Computed values

bare Co(0001) surface, ordered monolayer of the carboxylic acid C12H25NO2 (R-COOH → RCOO* + ½ H2, R = 11-aminoundecyl), 4.76 molecules per square nanometre, with 1 in the computational cell / rev-vdW-DF2 (remark: not checked against measurements; uncertain by about 0.2 μB) / FM slab spin moment difference, coated minus uncoated: 0.0 μB per molecule
MFM capacitor at V = 0 (film: Pca21 Hf0.5Zr0.5O2 (111), both electrodes: Ru (0001)), 6 cation planes thick, ordered alloy, hcp Ru strained to fit the film, single domain, polarization counted from cubic fluorite, with Ga in place of all the outermost cations and 1/2 O removed for each outermost cation at its top interface, at the top electrode / PBEsol with a finer k-mesh on r2SCAN+rVV10 geometries (remark: the same calculation in r2SCAN+rVV10 missed its lab check; an interface reacted; includes any change in the interface's bonding) / n-type Schottky barrier for P away from the electrode relative to P toward it: -0.47 eV
the reaction Rh(C2H4)2(acac)* → Rh(C2H4)(acac)* + C2H4* on Rh(111) precovered with 7.6 CO per nm², 1.57 nm² cell, acac: acetylacetonate / harmonic transition-state theory on r2SCAN+rVV10//rev-vdW-DF2 (remark: the same calculation in rev-vdW-DF2 missed its lab check on clean surfaces' barriers; the barrier may be far too high, as the path may not begin at the reactant's lowest pose; a lower path may have been missed; any barrier to entering the layer is left out; no saddle was found on the path; the slab's lower magnetic state isn't used; may be too fast, as any rise to the separated fragments isn't counted) / log10 γ (reaction probability per gas-phase collision with the surface, no blocking by the layer, 300 °C): 0.0
clean Ru(0001) surface, band of the C-H stretch of CH2 bonded to three Ru (the higher in wavenumber of 2 such; one mode per cell) at the reacting site after the step Me* → CH2* + H* (earlier: Me is adsorbed alone), computational cell 1.0 nm² in area / PBEsol (remark: the product may have lower forms) / avg. bond length (stretching bonds): 1.107 Å
Ge(100)-(2×1), with one F on each dimer atom, etch step (*Ge)2(*GeF)GeF + MeOH(g) → (*Ge)2(*GeF)Ge(OCH3) + HF(g) (MeOH replacing F), 1.28 nm² cell / transition-state theory on HSE06-D3(BJ)//r2SCAN+rVV10 with a ωB97M-V cluster correction (remark: r2SCAN+rVV10 missed its lab check on barriers; the products lie above the transition state) / log10(r/s⁻¹) for barrier crossing per vacant site from the gas at 1 Torr and 25 °C: 4.2 / log10(r/s⁻¹) for barrier crossing per vacant site from the gas at 1 Torr and 250 °C: 2.9 / log10(r/s⁻¹) for barrier crossing per vacant site from the gas at 1 Torr and 600 °C: 2.4 / log10 k (k in s⁻¹, reaction from the adsorbed state, 25 °C): 4.6 / log10 k (k in s⁻¹, reaction from the adsorbed state, 250 °C): 7.8 / log10 k (k in s⁻¹, reaction from the adsorbed state, 600 °C): 9.5
gaseous TeI3, name: tellurium triiodide / binary-encounter-Bethe (BEB) theory on G0W0 levels//ωB97X-D3(BJ) (remark: not checked against measurements) / peak position of the electron-impact ionization cross section: 51 eV
beta-Ga2O3 (C2/m), substitutional Ca impurity at the Ga site adjacent to a substitutional Mg impurity at the Ga site (Ca_{Ga}–Mg_{Ga}), lowest-energy configuration for each charge state / HSEsol (remark: the pair may not be bound; not checked against measurements) / lowest principal elastic dipole moment at charge -2 and EF = Ev (positive sign: defect expands the lattice): 16.6 eV / intermediate principal value of the force dipole tensor (elastic dipole, positive for dilation of the crystal) in the -2 charge state, EF at the valence band top: 18.2 eV / largest eigenvalue of the defect force-dipole tensor at charge -2, with the Fermi level at the valence band edge (positive when the defect expands the lattice): 22.0 eV
bare silicon (001) surface with a 2×1 reconstruction, band of the wag of SiH2 bonded to C and Si (mixed with the rock of CH3 bonded to Si; Si-C stretch of CH3 bonded to Si; one mode per cell) at the reacting site after the step SiH3CH3(g) → SiH2CH3* + H* (at the two atoms of one dimer (bare Si and bare Si)), computational cell 2.4 nm² in area / PBEsol (remark: not checked against measurements; the product may have lower forms) / integrated IR absorption intensity per cell, polarised along the surface normal: 12 km/mol
interstitial O atom in the vicinity of the a-HfO2/a-In3GaZn2O8 interface, on the a-In3GaZn2O8 side, 5.4 Å from interface 2, bonds: 2 O at charge +2, 2 In and 1 Zn at charge -2 / HSE06 (remark: one site in one model; a metastable level; the glass itself may hold the carrier; its depth differs with its charge; this method missed its lab check; includes rebonding) / ΔQ = (Σ mi ΔR_i²)^½ between charge states +2 and +1: 11.9 amu^½ Å
cubic SrTiO3 (Pm-3m) with a 3.7% La fraction on the Sr sublattice (6.2×10²⁰ cm⁻³), non-SOC calculation, ordered array of neutral impurities, host at its undoped r2SCAN lattice constants / r2SCAN (remark: not checked against measurements) / calculated band gap of the pristine host: 2.279 eV
cubic GaP, substitutional Ag impurity at the Ga site (Ag_{Ga}), lowest-energy configuration for each charge state / DD-r2SCAN (remark: not checked against measurements) / isotropic elastic dipole in charge state -2 with the Fermi level at the VBM (positive for lattice expansion): 3.0 eV
thermal ALD of CuAl2 on Al/Cu-terminated θ-CuAl2(101) from Cu(hfac)(cod), then AlCl3, then H2, doses: 10 Pa for 2 s then 100 Pa for 10 s then 100 Pa for 10 s, with 5 s purges, cod: 1,5-cyclooctadiene, hfac: hexafluoroacetylacetonate / a mean-field microkinetic model on RPBE//rev-vdW-DF2 (worse than guessing on published processes) (remark: this model missed its lab check; the precursor already loosens a ligand as it lands; the model has no sink for the precursor's carbon, so any that stays limits growth; saturation is unsure, as dense layers rebuild the surface; no growth of CuAl2; that may be false, as this functional puts deposition too far uphill) / net growth per cycle (GPC) of Al at 400 °C: -0.064 atoms/nm² / net growth per cycle (GPC) of Cu at 400 °C: -0.032 atoms/nm²
polar orthorhombic (Pca21) HfO2 with Er on 6.25% of the cation sites and compensating vacancies on 1.56% of the O sites, film constrained in plane to the (111) net of the polar phase, biaxially strained by +2%, own lowest-energy orientation, alloy modeled by one Hf30Er2O63 SQS / r2SCAN+rVV10 / average Bader charge of Er: 2.21 e / average Bader charge of Hf: 2.73 e / average Bader charge of O: -1.37 e
amorphous In-Zn oxide (In:Zn = 1:2), O atom (neighbours Zn at 1.91 Å (which has 4 O), Zn at 1.98 Å (5 O), In at 2.07 Å (6 O), Zn at 2.12 Å (5 O)), defect-free, quenched sample 2, 1 eV broadening, energy scale calibrated to ZnO's measured peak / LAK with a full core hole on r2SCAN geometries (remark: not checked against measurements; a learned potential made the glass) / σ_peak (O K-edge absorption, 1st of 3 peaks): 0.74 Mb / oxygen K-edge photoabsorption cross section at peak 2 of 3: 0.97 Mb / maximum cross-section of the 3rd of 3 peaks in the O K-edge absorption spectrum: 0.75 Mb
F2 adsorbed at aminated monoclinic HfO2(001) (bridging NH2: 3.8 nm⁻², bridging OH: 3.8 nm⁻²), coverage 0.95 per nm², reacted: split into F (on N) and F (on Hf), 1 F-F bond opened / RPBE-D3//r2SCAN+rVV10 (remark: not checked against measurements; the surface is metastable, as it has a lower form; other products may be lower) / ΔE_ads, reactive, from the gas phase (exothermic < 0): -4.10 eV
3C-SiC (F-43m) with Tl on 1.56% of the Si sites (7.6×10²⁰ cm⁻³), periodic array of neutral dopants, at the undoped r2SCAN lattice, no spin-orbit coupling / r2SCAN (remark: not checked against measurements; its carriers are neither clearly free nor bound) / total spin moment per impurity: 0.97 μ_B / Tl magnetic moment: 0.07 μ_B / moment carried by the atoms neighbouring thallium: 0.27 μ_B